Crystal  Symmetry  System  Theory  Remark  Result
F/NH-terminated a-Si3N4 (4.3 F/nm², 4.3 NH/nm²)  -  etch step (*N)3SiF + CH3F(g) → (*N)2SiF2 + *N(CH3) (CH3F breaking the Si-N back bond), central Si with r(Si–F) = 1.58 Å and r(Si–N) = 1.73, 1.77, 1.80 Å before reaction, scissile bond 1.80 Å, A_cell = 1.16 nm²  rev-vdW-DF2//r²SCAN+rVV10  not checked against measurements; one patch of a glass that a learned potential made; one site of one small amorphous model; the surface is metastable, as it has a lower form  energy change on adsorption of the intact reactant (negative if bound) -0.37 eV
atomic Cl adsorbed on Si-terminated C54-TiSi2(111) precovered with 10.3 CH3 per nm²  -  simulation cell of 1.36 nm² in the surface plane  r²SCAN+rVV10//rev-vdW-DF2  the same calculation in rev-vdW-DF2 missed its lab check on clean surfaces; the surface itself rearranges; the layer rearranges into a higher form than its reference, and a lower one may exist; an adsorbed state may be short-lived; the layer has a lower arrangement that the search missed; may include a further rebuilding of the surface  E_ads (negative if bound) -3.05 eV
gallium zinc oxide (amorphous, 1 Ga per 5 Zn)  -  O atom (bonded to 1 Ga and 2 Zn; 3.45 Å from the defect) at an O vacancy (charge +2; the missing O was bonded to 4 Zn; nearest metals Zn at 2.1 Å, Zn at 2.6 Å, Zn at 2.7 Å, Zn at 2.8 Å and Zn at 3.4 Å)  LAK on r²SCAN geometries  such values missed their lab check; a learned potential made the glass  nuclear quadrupole coupling constant C_Q of ¹⁷O 4.25 MHz
gallium zinc oxide (amorphous, 1 Ga per 2 Zn)  -  Ga atom (bonded to 4 O; 2.12 Å from the defect) at an O vacancy with one H 4.0 Å away (charge -1; as H on metal; the missing O was bonded to 1 Ga and 2 Zn; the metals nearest to the vacant site are Zn at 1.4 Å, Zn at 1.7 Å, Ga at 2.1 Å, Ga at 3.1 Å and Zn at 3.2 Å)  HSE06 on r²SCAN geometries  such values missed their lab check; a learned potential made the glass; metals trap two of the electrons, and in HSE06 such forms are almost never as stable as charge +1  ⁷¹Ga NMR quadrupolar coupling parameter C_Q 36.8 MHz
zircon (ZrSiO4)  -  Bi_Si defect  r²SCAN with HSE06 band edges  spin-orbit coupling matters here, and is left out; the host's gap may be too narrow; this method missed its lab check  (+/0) charge transition level above the VBM 2.28 eV; (+/0) charge transition level below the CBM 4.17 eV; (0/-) charge transition level above the VBM 2.82 eV; (0/-) charge transition level below the CBM 3.63 eV
the reaction AlH2(EtCp)* → AlH2* + (EtCp)* on Al/Co-terminated CoAl(110)  -  -  harmonic transition-state theory on RPBE//rev-vdW-DF2  an adsorbate's ring lies on the surface, and has nearly left its metal; the saddle has no imaginary mode on a rigid slab; may include the slab's own magnetism  log10 of the rate constant of the forward reaction in s⁻¹ at 200 °C 9.4; log10 of the rate constant of the forward reaction in s⁻¹ at 300 °C 10.1; log10 of the rate constant of the forward reaction in s⁻¹ at 400 °C 10.6
orthorhombic silicon carbodiimide nitride  Aea2  Fe_C defect  DFT (r2SCAN)  -  shortest Fe–N separation, defect charge -3 1.76 Å; magnitude of the Fe displacement from its lattice site for defect charge -3 1.22 Å
amorphous In-Zn oxide (In:Zn = 1:5)  -  O vacancy holding two H (charge 0)  DFT (r2SCAN)  not checked against measurements; a learned potential made the glass; with the core hole its sign may differ  initial-state O 1s BE shift (avg. over O within 4 Å of the defect vs. same atoms without it, avg. of 6 sites) 0.00 eV; minimum over 6 defect sites of the mean initial-state O 1s core-level binding-energy shift of O atoms within 4 Å of the defect, relative to the same atoms without the defect -0.05 eV; highest of 6 per-site averages of the initial-state O 1s XPS binding energy shift for oxygen within 4 Å of the defect, with respect to the same atoms in its absence 0.03 eV; scatter (1σ) of the initial-state O 1s binding-energy shift among 6 sites, each averaged over the O within 4 Å of the defect, relative to the same atoms without it 0.03 eV
AlSb  F-43m  Si on Al's site at the Al core of the 30° Shockley partial, Burgers vector 1/6⟨112⟩, line along ⟨110⟩, glide plane (111), core structure: glide set, with its core atoms paired along the line, one defect per 17.5 Å of line  DFT (r2SCAN)  -  nearest-neighbor distance of Si at the dislocation core, charge state +1 2.58 Å; Löwdin charge on Si at the dislocation core in charge state +1 -0.03 e; lowest-energy site to core center distance (q = +1) 0.6 Å; Voronoi excess volume, before segregation, of its most favourable core site at charge +1 -2.9 %
aqueous-phase [Mo(C2H3O2)(H2O)5]2+  -  octahedral, quartet, ligand bound by 1 carboxyl O; ligand, in any protonation state: acetate  B3LYP-D4/C-PCM with no outer waters  -  bond distance d(O–H) for the H with the most positive atomic charge 0.974 Å; ZPVE 460.3 kJ mol⁻¹; coordination number of Mo 6
Q³ α-cristobalite SiO2(101) surface (4.9 SiOH nm⁻²)  -  band of the O-H stretch of OH bonded to Hf and Ti (one mode per cell) at the reacting site after the step Hf-O-H* + TiCl4 → Hf-O-TiCl3* + HCl (earlier: HfCl4 binds at O-H and loses Cl as HCl, then H2O replaces the grafted group's Cl with OH, releasing HCl (three times)), lateral cell size 1.6 nm²  r²SCAN+rVV10  the product may have lower forms  average bond length for the stretching mode 0.963 Å; Cartesian spring constant between the bonded atoms along the internuclear axis 49.5 eV/Å²
reaction CO2* → CO* + O* on Ir(111) precovered with 3.9 CO per nm²  -  simulation cell of 1.03 nm² in the surface plane  RPBE//rev-vdW-DF2  not checked against measurements  ΔEr (each adsorbed species calculated separately) 0.05 eV
HfZrO4  Pc  Al on Hf's site next to interstitial H, polar orthorhombic phase, Hf and Zr in alternate (001) planes, charge -1, spin 1/2, about C1 symmetry, nucleus: H with 1 O at 0.98 Å and 1 Zr at 2.46 Å, part of the defect, 3.0 Å from the atom with the most spin  r²SCAN on HSE06 geometries  this charge is never the stable one  isotropic component of the ¹H hyperfine tensor 3.42 MHz; T(¹H) (A∥ = A_iso + 2T) 1.43 MHz; integrated spin magnetization in the atom's Voronoi volume 0.002 electrons
wurtzite gallium mononitride  -  (Sc_Ga–Fe_Ga) defect complex, charge +1, spin 2, about C1 symmetry, nucleus: Fe with 4 N at 1.87 to 1.94 Å, part of the defect and with the most spin  hybrid DFT (HSE06)  -  integrated spin magnetization in the atom's Voronoi volume 3.743 electrons; local s-channel spin population (PAW-sphere projection) 0.020 electrons; spin-up minus spin-down p occupation in the atom's PAW sphere 0.068 electrons; d-projected spin magnetization within the atom's PAW sphere 3.575 electrons
the second transition state in the aqueous cleavage of the Si-N bond of SiF3-NHSiF3 (a cluster model of silicon nitride) by acid hydrolysis with H3O⁺  -  3 further explicit waters, etchant at 1 mol/L, associative path; at this point: H transfer  ωB97M-V/SMD//B3LYP-D4  -  Wiberg bond index (WBI) for the Si-N bond to the departing group 0.72; IAO charge on the central Si atom 2.00 e; partial charge on the leaving nitrogen from intrinsic atomic orbital analysis -1.23 e
cubic copper  Fm-3m  under uniaxial strain perpendicular to (100), in-plane lattice parameters fixed  DFT (r2SCAN)  past the first instability in r2SCAN  lowest vibrational frequency of a small supercell strained 15% in tension (rigid translations removed, imaginary shown as negative) 1.70 THz
amorphous In-Ga oxide (In:Ga = 2:1)  -  O atom (bonded to 3 In and 1 Ga; 3.83 Å from the defect) at an O vacancy holding one H (charge -1; as H on metal; the missing O was bonded to 1 In and 2 Ga; nearest metals In at 1.7 Å, Ga at 1.9 Å, Ga at 2.4 Å, In at 3.2 Å and Ga at 3.4 Å)  DFT (r2SCAN)  not checked against measurements; a learned potential made the glass; it may ionize in a larger cell; metals trap two of the electrons, and in HSE06 such forms are almost never as stable as charge +1; without the cell's charged background, about 0.2 eV higher per unit of positive charge; with the core hole its sign may differ  O 1s binding energy shift without final-state effects, relative to the O average in the defect-free film 0.29 eV; change in the atom's initial-state O 1s binding energy on introducing the defect 0.18 eV
gas-phase dissociation CoCp(CO)(py) → CoCp(py) + CO  -  py: pyridine  ωB97M-V//ωB97X-D3(BJ)  not checked against measurements; a ground state's spin is unsure  bond cleavage energy at 0 K 1.01 eV
adsorbate-free AlN(10-10)  -  ordered monolayer of the thiol C7H8S (R-SH → RS* + H*, R = benzyl, H* on a surface anion), Γ = 3.24 molecules nm⁻², 1/cell  optB88-vdW on rev-vdW-DF2 geometries  not checked against measurements  grafting energy per molecule from the vapour onto the ungrafted surface (favourable when negative) -3.57 eV
perovskite (SrZrO3)_8 cell with 1 H inserted interstitially and In occupying 1 of the Zr positions  -  0 K clamped monodomain response, lowest-energy atomic arrangement found, zero-stress geometry in P1, axes apc ≤ bpc ≤ cpc  DFT-PBEsol  the same calculation in r2SCAN+rVV10 missed its lab check; the cell is polar, so this may be a frozen ferroelectric's response  average total (electronic + ionic) dielectric constant 33.2; static dielectric constant along a 28.8; static relative permittivity along the b axis 30.8; static relative permittivity along the c axis 40.0
bare alpha-Al2O3(0001)  -  etch step Cl2(g) → Cl (on 1 Al) + Cl (on 1 O), with the surface's O-Al formed (Cl2 breaking its Cl-Cl bond), lateral cell area of 1.37 nm²  ωB97M-V//r²SCAN+rVV10  not checked against measurements  barrier height measured from the adsorbed state 0.43 eV; transition state energy with respect to the separated reactants 0.06 eV; energy barrier for the back reaction 0.97 eV
shorted MIM capacitor with a wurtzite Al0.67Sc0.33N(0001) dielectric and Mo(110) electrodes  -  8 cation planes thick, ordered alloy with zigzag chains of the rarer cation, bcc Mo strained to fit the film, abrupt single-domain model, with 1/3 N removed and 1/3 O added for each outermost cation at its top interface, polarized toward the top interface  PBEsol with a finer k-mesh on r²SCAN+rVV10 geometries  not checked against measurements; includes any change in the interface's reconstruction  interface N replacement energy vs. the stoichiometric interface and N2 and O2 at 0 K (uncorrected) -2.94 eV per N replaced
indium gallium oxide (amorphous, 3 In per 1 Ga)  -  In atom (with a share of the trapped electrons; neighbours O at 2.12, 2.14, 2.17, 2.23 and 2.24 Å; nearest metal In at 2.95 Å; 2.17 Å from the defect) at an O vacancy with one H 2.6 Å away (charge -1; as H on metal; the missing O was bonded to 3 In; the metals nearest to the vacant site are In at 1.6 Å, In at 2.2 Å, In at 2.5 Å, In at 2.8 Å and Ga at 3.0 Å)  LAK ΔSCF on r²SCAN geometries  not checked against measurements; a learned potential made the glass; it may ionize in a larger cell; metals trap two of the electrons, and in HSE06 such forms are almost never as stable as charge +1; without the cell's charged background, about 0.2 eV higher per unit of positive charge  In 3d binding energy relative to the average for indium in the defect-free film -0.44 eV
gas-phase dissociative electron attachment e⁻ + Y(NH2)(OiPr)2 → Y(OiPr)2 + NH2⁻  -  -  PBE0-D3(BJ)//ωB97X-D3(BJ)  not checked against measurements  minimum energy thermochemically required for the reaction at 0 K 3.31 eV